According to r²SCAN, La2Ni4IrSn3 [P-4m2] has an electrons per atom (filled shells, La 5d) of 2.2, a band centre from the Fermi level (filled shells, La 5d) of -2.51 eV, an electrons per atom (filled shells, La 4f) of 0.2, a band centre from the Fermi level (filled shells, La 4f) of -1.76 eV, an electrons per atom (filled shells, Ni 3d) of 8.9 and a band centre from the Fermi level (filled shells, Ni 3d) of -1.84 eV.
At the r²SCAN level, HfTi2Ga2 [P4/mbm] shows an electrons per atom (filled shells, Ga 4p) of 2.5 and a band centre from the Fermi level (filled shells, Ga 4p) of -2.64 eV.
At the r2SCAN+rVV10 level, Ta2RhTe6 [C2/m] shows an electrons per atom (filled shells, Rh 4d) of 8.4, a band centre from the Fermi level (filled shells, Rh 4d) of -2.60 eV, an electrons per atom (filled shells, Ta 5d) of 4.1, a band centre from the Fermi level (filled shells, Ta 5d) of -2.33 eV, an electrons per atom (filled shells, Te 5s) of 1.8 and a band centre from the Fermi level (filled shells, Te 5s) of -11.37 eV.
At the r²SCAN level, Sr2Rh2ZnGa [Ibam] shows an electrons per atom (filled shells, Rh 4d) of 8.8, a band centre from the Fermi level (filled shells, Rh 4d) of -1.96 eV, an electrons per atom (filled shells, Zn 3d) of 10, a band centre from the Fermi level (filled shells, Zn 3d) of -7.15 eV, an electrons per atom (filled shells, Ga 4s) of 1.4 and a band centre from the Fermi level (filled shells, Ga 4s) of -6.58 eV.
At the r²SCAN level, Na3RhF6 [P21/c] shows an electrons per atom (filled shells, Rh 4d) of 7.1, a band centre from the valence band top (filled shells, Rh 4d) of -1.82 eV, an electrons per atom (filled shells, F 2p) of 5.7 and a band centre from the valence band top (filled shells, F 2p) of -4.12 eV.
According to r²SCAN, Y3In2Al [P4/mmm] has an electrons per atom (filled shells, Al 3p) of 2.2 and a band centre from the Fermi level (filled shells, Al 3p) of -2.32 eV.
According to r2SCAN+U, SrCoF6 [R-3] has an electrons per atom (filled shells, Co 3d) of 6.7, a band centre from the valence band top (filled shells, Co 3d) of -3.43 eV, an electrons per atom (filled shells, F 2p) of 5.6 and a band centre from the valence band top (filled shells, F 2p) of -2.03 eV.
According to r²SCAN, Sc2(CO3)3 [I213] has an electrons per atom (filled shells, Sc 3d) of 1.1, a band centre from the valence band top (filled shells, Sc 3d) of -2.72 eV, an electrons per atom (filled shells, C 2p) of 1.4, a band centre from the valence band top (filled shells, C 2p) of -5.26 eV, an electrons per atom (filled shells, O 2p) of 4.7 and a band centre from the valence band top (filled shells, O 2p) of -2.64 eV.
According to r²SCAN, TaNiIr [C2/m] has an electrons per atom (filled shells, Ta 5d) of 3.9, a band centre from the Fermi level (filled shells, Ta 5d) of -3.57 eV, an electrons per atom (filled shells, Ni 3d) of 8.8, a band centre from the Fermi level (filled shells, Ni 3d) of -2.10 eV, an electrons per atom (filled shells, Ir 5d) of 7.9 and a band centre from the Fermi level (filled shells, Ir 5d) of -3.81 eV.
At the r²SCAN level, Mg2Rh5B4 [Fmmm] shows an electrons per atom (filled shells, Rh 4d) of 8.3, a band centre from the Fermi level (filled shells, Rh 4d) of -3.28 eV, an electrons per atom (filled shells, B 2p) of 2.4 and a band centre from the Fermi level (filled shells, B 2p) of -4.16 eV.
At the r²SCAN level, AgAuBr2F3 [P-1] shows an electrons per atom (filled shells, Ag 4d) of 9.4, a band centre from the valence band top (filled shells, Ag 4d) of -2.68 eV, an electrons per atom (filled shells, Au 5d) of 8.9, a band centre from the valence band top (filled shells, Au 5d) of -3.76 eV, an electrons per atom (filled shells, Br 4p) of 5.2 and a band centre from the valence band top (filled shells, Br 4p) of -2.08 eV.
According to r2SCAN+rVV10, C10H8Cu3I3N2S [P-1] has an electrons per atom (filled shells, C 2p) of 2.5, a band centre from the valence band top (filled shells, C 2p) of -6.47 eV, an electrons per atom (filled shells, S 3p) of 4.4, a band centre from the valence band top (filled shells, S 3p) of -4.38 eV, an electrons per atom (filled shells, I 5p) of 5.5 and a band centre from the valence band top (filled shells, I 5p) of -2.69 eV.